{"compound": "monoclinic AlCrGeSe5", "space_group": "P21/c", "method": "r2SCAN+rVV10", "magnetization M [μ_B/atom]": 0.00}
{"compound": "rhombohedral Bi3S5 (bismuth sulfide)", "space_group": "R-3m", "method": "r2SCAN+rVV10", "heat of formation [eV per atom]": -0.29}